Compound; Space group; Method; Result
tetragonal Rb2YbBr4; I4/mmm; r2SCAN+rVV10; "electron density of states mass 0.37 m_e; effective density of conduction states at 300 K 5.7e+18 per cm³; distance to the next conduction band 0.49 eV; hole density of states mass 34 m_e; effective density of valence states at 300 K 5.1e+21 per cm³; distance to the next valence band 0.00 eV"
triclinic Li8FeO6; P-1; r2SCAN+U; "electron density of states mass 5.6 m_e; effective density of conduction states at 300 K 3.3e+20 per cm³; distance to the next conduction band of its spin 1.35 eV; hole mass 19 m_e; hole density of states mass 16 m_e; effective density of valence states at 300 K 1.7e+21 per cm³"
olivine-type Ca2SnS4; -; r2SCAN+rVV10; "electron density of states mass 2.5 m_e; effective density of conduction states at 300 K 9.8e+19 per cm³; distance to the next conduction band 0.00 eV; hole mass 1.3 m_e; hole density of states mass 1.6 m_e; effective density of valence states at 300 K 5.2e+19 per cm³"
orthorhombic LaCoB3O7; Cmme; r2SCAN+U; "electron density of states mass 4.1 m_e; effective density of conduction states at 300 K 2.1e+20 per cm³; distance to the next conduction band of its spin 0.15 eV; hole mass 4.0 m_e; hole density of states mass 6.7 m_e; effective density of valence states at 300 K 4.3e+20 per cm³"
monoclinic K2HgF5; C2/c; r²SCAN; "electron density of states mass 15 m_e; effective density of conduction states at 300 K 1.4e+21 per cm³; distance to the next conduction band of its spin 0.00 eV; hole mass 2.6 m_e; hole density of states mass 8.4 m_e; effective density of valence states at 300 K 6.1e+20 per cm³"
orthorhombic gadolinium dioxycarbonate; Cmcm; r²SCAN; "electron density of states mass 4.3 m_e; effective density of conduction states at 300 K 2.3e+20 per cm³; distance to the next conduction band of its spin 0.00 eV; hole mass 1.9 m_e; hole density of states mass 3.4 m_e; effective density of valence states at 300 K 1.5e+20 per cm³"
monoclinic Cu3(PO4)2·H2O; C2/c; r²SCAN; "electron density of states mass 9.6 m_e; effective density of conduction states at 300 K 7.4e+20 per cm³; distance to the next conduction band of its spin 0.06 eV; hole mass 9.0 m_e; hole density of states mass 9.5 m_e; effective density of valence states at 300 K 7.4e+20 per cm³"
monoclinic LiTl2NpSe4; P2/m; r2SCAN+rVV10; "electron density of states mass 1.3 m_e; effective density of conduction states at 300 K 3.8e+19 per cm³; distance to the next conduction band of its spin 0.12 eV; hole mass 2.4 m_e; hole density of states mass 6.4 m_e; effective density of valence states at 300 K 4.1e+20 per cm³"
monoclinic Tl2Pb2TeO6; C2/m; r²SCAN; "electron density of states mass 0.74 m_e; effective density of conduction states at 300 K 1.6e+19 per cm³; distance to the next conduction band 0.91 eV; hole mass 1.1 m_e; hole density of states mass 1.7 m_e; effective density of valence states at 300 K 5.8e+19 per cm³"
triclinic C12H34B12N4; P-1; r2SCAN+rVV10; "electron density of states mass 13 m_e; effective density of conduction states at 300 K 1.2e+21 per cm³; distance to the next conduction band 0.00 eV; hole mass 11 m_e; hole density of states mass 11 m_e; effective density of valence states at 300 K 8.9e+20 per cm³"
monoclinic Rb2KRuF6; C2/m; r²SCAN; "electron density of states mass 10 m_e; effective density of conduction states at 300 K 8.1e+20 per cm³; distance to the next conduction band of its spin 1.71 eV; distance to the conduction bottom of the other spin 1.63 eV; hole mass 49 m_e; hole density of states mass 25 m_e"
monoclinic Sc2Zr2O7; C2/m; r²SCAN; "electron density of states mass 1.1 m_e; effective density of conduction states at 300 K 2.9e+19 per cm³; distance to the next conduction band 0.35 eV; hole mass 6.1 m_e; hole density of states mass 12 m_e; effective density of valence states at 300 K 1.1e+21 per cm³"
Cs3Mn2O4; P21/c; r2SCAN+U; "electron density of states mass 13 m_e; effective density of conduction states at 300 K 1.2e+21 per cm³; distance to the next conduction band of its spin 0.00 eV; hole mass 9.3 m_e; hole density of states mass 8.6 m_e; effective density of valence states at 300 K 6.3e+20 per cm³"
monoclinic Cs3Sm2BiTe6; C2/m; r2SCAN+rVV10; "electron density of states mass 1.3 m_e; effective density of conduction states at 300 K 3.9e+19 per cm³; distance to the next conduction band 0.20 eV; hole mass 1.7 m_e; hole density of states mass 3.7 m_e; effective density of valence states at 300 K 1.8e+20 per cm³"
orthorhombic CeCd3As3; Cmcm; r2SCAN+rVV10; "electron density of states mass 4.5 m_e; effective density of conduction states at 300 K 2.4e+20 per cm³; distance to the next conduction band of its spin 0.00 eV; hole density of states mass 20 m_e; effective density of valence states at 300 K 2.2e+21 per cm³; distance to the next valence band of its spin 0.00 eV"
CaAg2Te2; P-3m1; r2SCAN+rVV10; "electron density of states mass 0.16 m_e; effective density of conduction states at 300 K 1.6e+18 per cm³; distance to the next conduction band 1.04 eV; hole mass 0.53 m_e; hole density of states mass 1.0 m_e; effective density of valence states at 300 K 2.7e+19 per cm³"
Mg3PN; P21/m; r²SCAN; "electron density of states mass 0.27 m_e; effective density of conduction states at 300 K 3.6e+18 per cm³; distance to the next conduction band 0.59 eV; hole mass 1.1 m_e; hole density of states mass 2.3 m_e; effective density of valence states at 300 K 8.7e+19 per cm³"
monoclinic Pb2PaVO6; P21/c; r²SCAN; "electron density of states mass 4.4 m_e; effective density of conduction states at 300 K 2.3e+20 per cm³; distance to the next conduction band of its spin 0.33 eV; hole mass 15 m_e; hole density of states mass 14 m_e; effective density of valence states at 300 K 1.4e+21 per cm³"
triclinic C12H8N4O9; P-1; r2SCAN+rVV10; "electron density of states mass 7.1 m_e; effective density of conduction states at 300 K 4.8e+20 per cm³; distance to the next conduction band 0.01 eV; hole density of states mass 14 m_e; effective density of valence states at 300 K 1.4e+21 per cm³; distance to the next valence band 0.06 eV"
CsCaGaS3; Cmcm; r2SCAN+rVV10; "electron density of states mass 0.53 m_e; effective density of conduction states at 300 K 9.7e+18 per cm³; distance to the next conduction band 0.30 eV; hole mass 1.3 m_e; hole density of states mass 4.3 m_e; effective density of valence states at 300 K 2.3e+20 per cm³"
triclinic C13H11CuN3O2S; P-1; r2SCAN+rVV10; "electron density of states mass 12 m_e; effective density of conduction states at 300 K 1e+21 per cm³; distance to the next conduction band of its spin 0.18 eV; distance to the conduction bottom of the other spin 0.58 eV; hole mass 41 m_e; hole density of states mass 12 m_e"
sarcopside-type tribasic magnesium phosphate; -; r²SCAN; "electron density of states mass 0.46 m_e; effective density of conduction states at 300 K 7.7e+18 per cm³; distance to the next conduction band 1.96 eV; hole mass 3.8 m_e; hole density of states mass 3.8 m_e; effective density of valence states at 300 K 1.8e+20 per cm³"
CsTlGeBr2Cl2; I4mm; r2SCAN+rVV10; "electron density of states mass 1.0 m_e; effective density of conduction states at 300 K 2.5e+19 per cm³; distance to the next conduction band 0.00 eV; hole mass 0.22 m_e; hole density of states mass 0.72 m_e; effective density of valence states at 300 K 1.5e+19 per cm³"
monoclinic Mg2FeO3; Cm; r2SCAN+U; "electron density of states mass 0.75 m_e; effective density of conduction states at 300 K 1.6e+19 per cm³; distance to the next conduction band of its spin 0.00 eV; hole mass 16 m_e; hole density of states mass 14 m_e; effective density of valence states at 300 K 1.4e+21 per cm³"
triclinic C13H13N3O3; P-1; r2SCAN+rVV10; "electron density of states mass 12 m_e; effective density of conduction states at 300 K 1.1e+21 per cm³; distance to the next conduction band 0.00 eV; hole mass 1.5 m_e; hole density of states mass 3.1 m_e; effective density of valence states at 300 K 1.4e+20 per cm³"
Zr2ON2; P1; r²SCAN; "electron density of states mass 0.70 m_e; effective density of conduction states at 300 K 1.5e+19 per cm³; distance to the next conduction band 0.66 eV; hole mass 4.0 m_e; hole density of states mass 6.0 m_e; effective density of valence states at 300 K 3.7e+20 per cm³"
monoclinic TlPbVO5; C2/c; r²SCAN; "electron density of states mass 1.1 m_e; effective density of conduction states at 300 K 3.1e+19 per cm³; distance to the next conduction band 1.52 eV; hole mass 2.0 m_e; hole density of states mass 4.4 m_e; effective density of valence states at 300 K 2.3e+20 per cm³"
orthorhombic C5H4N2O2; Pnma; r2SCAN+rVV10; "electron density of states mass 3.0 m_e; effective density of conduction states at 300 K 1.3e+20 per cm³; distance to the next conduction band 0.00 eV; hole mass 3.5 m_e; hole density of states mass 7.1 m_e; effective density of valence states at 300 K 4.7e+20 per cm³"
rhombohedral Yb2(CN2)3; R-3c; r²SCAN; "electron density of states mass 16 m_e; effective density of conduction states at 300 K 1.6e+21 per cm³; distance to the next conduction band of its spin 0.00 eV; distance to the conduction bottom of the other spin 4.12 eV; hole mass 2.1 m_e; hole density of states mass 1.2 m_e"
CsSb4O6Cl; P6/mmm; r2SCAN+rVV10; "electron density of states mass 1.6 m_e; effective density of conduction states at 300 K 5.3e+19 per cm³; distance to the next conduction band 1.32 eV; hole mass 2.3 m_e; hole density of states mass 6.7 m_e; effective density of valence states at 300 K 4.3e+20 per cm³"
tetragonal LiAg3Br4; I-42m; r2SCAN+rVV10; "electron density of states mass 0.30 m_e; effective density of conduction states at 300 K 4.2e+18 per cm³; distance to the next conduction band 2.57 eV; hole mass 1.6 m_e; hole density of states mass 3.5 m_e; effective density of valence states at 300 K 1.7e+20 per cm³"
LaPaSi2O8; I-4m2; r²SCAN; "electron density of states mass 22 m_e; effective density of conduction states at 300 K 2.6e+21 per cm³; distance to the next conduction band 0.01 eV; hole mass 2.0 m_e; hole density of states mass 8.9 m_e; effective density of valence states at 300 K 6.6e+20 per cm³"